BaAg3In4 in P4/mmm, Rb substituting for Ba, 1 in 4 by HSE06 hybrid DFT -> average DOS within approximately ±0.4 eV of the Fermi level 0.374 states/eV per atom
ZnCdHg2S3Se in Pm by SevenNet-l3i5 (machine-learned potential) -> bulk modulus 52 GPa
Zn2SeTe in P3m1, neutral Zn vacancy (site 4 of 8), 48-atom cell by r2SCAN meta-GGA (remark: doubtful: the moment doesn't fit the electron count, so bands are partly filled on this k-mesh) -> net spin magnetic moment per cell 0.964 μ_B, highest spin magnetic moment among all atomic sites 0.126 μ_B
orthorhombic Na2ZnSn2S6 in No. 43 by HSE06 hybrid DFT -> calculated largest eigenvalue gap in the neighborhood of the Fermi level 2.865 eV, calculated energy of the lowest unoccupied state relative to the highest occupied state 2.865 eV; vs observed: band gap 2.71 eV (orthorhombic)
Rh8In in I4/mmm by r2SCAN meta-GGA -> average DOS within approximately ±0.2 eV of the Fermi level 1.557 states/eV per atom
Sc2Se in Pnma, (100) surface, 7.2 Å film by vdW-DF3-opt1 -> average DOS within approximately ±0.2 eV of the Fermi level 1.171 states/eV per atom
cubic Ba2PoMnO6(110) slab in No. 225, 5.8 Å thick film by HSE12 (remark: not the ground state) -> highest spin magnetic moment among all atomic sites 2.635 μ_B
Nb2Mo3 in R-3m, (10-11) surface, 11.2 Å film by DFT-LDA (remark: doubtful: it includes the strain energy of another functional's geometry) -> E_surf 3.41 J/m²
tetragonal La4CuZn in No. 123, neutral La on the Zn site (La_{Zn}), cell size N_atoms = 24 by DFT (PBEsol) -> average DOS within approximately ±0.4 eV of the Fermi level 1.186 states/eV per atom
triclinic KAgReBr3Cl3 in No. 1 by r2SCAN meta-GGA (remark: doubtful) -> me* 1.77 m_0
monoclinic InGa3N2Sb2 in No. 5 by DFT (PBEsol) -> bulk modulus 89 GPa
CsUO3Br in P21/m by DFT (PBEsol) -> Voigt–Reuss–Hill shear modulus 13.74 GPa, polycrystalline Young's modulus (Hill) 34.66 GPa, frequency of the highest optical mode at Γ in the computed cell 845.5 1/cm, Poisson's ratio (Voigt–Reuss–Hill average) 0.261, polycrystalline P-wave velocity 2.692 km s⁻¹, S-wave velocity of the polycrystalline material 1.531 km s⁻¹
hexagonal Ca6PdSb2 in No. 189 by MACE-MPA-0 (machine-learned potential) -> elastic constant C44 27.38 GPa, Poisson's ratio (Voigt–Reuss–Hill average) 0.236
tetragonal BaLaTe2 in No. 123, S substituting for Te (S_{Te}) (next to 4 Ba and 2 La), on 1 of 16 sublattice sites by DFT-LDA -> average DOS within approximately ±0.4 eV of the Fermi level 0.611 states/eV per atom
orthorhombic La3Ga3Ge(010) slab in No. 44, 8.8 Å thick film by r2SCAN meta-GGA -> ⟨dNN⟩ 2.787 Å, z_max − z_min of the slab's atomic positions 6.926 Å, min. internuclear distance 2.504 Å
orthorhombic PtGeTe(010) slab in No. 29, 12.6 Å thick film by HISS -> ionization potential 5.45 eV